Computed values

layered hexagonal AlN; r²SCAN; theoretical density 3.50 g cm⁻³; energy above the lowest-energy combination of other phases 113 meV/atom; cohesive energy 5.71 eV per atom; vs expt.: AlN (P63mc): density 3.28 g/cm³ (substrate ceramic); AlN (hexagonal, P63mc): cohesive energy 5.8 eV per atom (atomization energy from thermochemical data at 298 K)
CaCoCrSe₆V (space group Cm); r²SCAN; theoretical density 5.28 g cm⁻³; energy above the lowest-energy combination of other phases 77 meV/atom; cohesive energy 3.97 eV per atom; Fermi-level density of states 0.25 per eV per atom